According to rev-vdW-DF2, Mn2PBr [P3m1] has a cell volume per atom of 21 Å3/atom.